We ran HSE06 on BaSr$_2$MgSi$_2$O$_8$ (P$\bar{3}$m1) and found that its computed least direct gap is 6.83 eV, its computed band gap with spin-orbit coupling is 6.66 eV, its density is 4.71 g/cm³ and its energy above competing phases is -4 meV/atom.

We ran r2SCAN+U on LaBiCrO$_6$ (Cc) and found that its computed least direct gap is 1.22 eV.

We ran r2SCANh on Li$_3$Ba$_2$NbN$_4$ (C2/c) and found that its computed least direct gap is 3.57 eV, its computed band gap with spin-orbit coupling is 3.45 eV, its density is 4.81 g/cm³ and its energy above competing phases is 3 meV/atom.

We ran HSE06 on Tl2Ag2GeTe4 (Fmm2) and found that its computed least direct gap is 0.92 eV.